Simulation summary

## hexagonal TaSi2 in P6222, #180, unsupported 0.37-nm-thick nanosheet with (10-10) faces, made, 5 atomic layers, both faces Si-terminated and cut 0.66 Å above the next Si layer
PBEsol on rescaled r2SCAN geometries results
remark: not checked against measurements
excess energy with respect to bulk at 0 K with diamond-cubic silicon as the reference for surplus atoms: 0.888 eV atom⁻¹
0 K surface excess energy per nominal area with a diamond-cubic silicon reservoir for off-stoichiometric atoms: 1.82 J/m^2